FeCoNiPt (Pmmm) by WC -> electronic density of states near the Fermi level (within about 0.4 eV) 0.865 states/eV per atom, spin polarization ratio near the Fermi energy -31.38 %, largest atomic spin magnetic moment 2.852 μ_B
BIn3P3Sb (P3m1) by HSE06 -> enthalpy of formation 0.16 eV/atom
Sc3LuO6 (P3m1) by PBEsol -> C44 94.02 GPa
ZnAlSiN3 (P21) by HSEsol -> calculated VBM–CBM gap 5.01 eV
ordered ScMg0.5Zn0.5 (P4/mmm), on the lattice of Sc2AgZn by r2SCAN -> calculated VBM–CBM gap 0.00 eV
AlCaNbO6Sr (F-43m) by vdW-DF-cx -> directionally averaged hole effective mass (harmonic mean) 1.143 m_e, G_H 117.2 GPa, Hill Young's modulus E_H 289.7 GPa, highest Γ-point phonon frequency of the simulation cell 870.0 cm^-1, Poisson's ratio from the Hill-averaged bulk and shear moduli 0.236, v_L (polycrystal) 8.314 km s⁻¹
AlGa5N2P4 (P3m1), -1.6% biaxial strain in the (11-20) plane by PET-OMat-S+D3(BJ) (machine-learned potential) -> volume 16.8 Å³/atom
Zr2PtH2 (I4/mmm) by HSE06 -> volume 12.9 Å³/atom
B2MoRe (Amm2) by r2SCAN -> volume 10.1 Å³/atom
ordered Mg0.6Zn0.4O (C2/m), +1.5% biaxial strain in the (010) plane by MGGAC -> calculated smallest direct gap 3.680 eV
MoNbTe4 (P-6m2) by r2SCAN+rVV10 -> lowest zone-center optical phonon frequency (negative if imaginary) 23.13 cm^-1
KLiO2Pd (C2/m) by r2SCAN -> average distance from the Li site to its 17 nearest neighbors 3.101 Å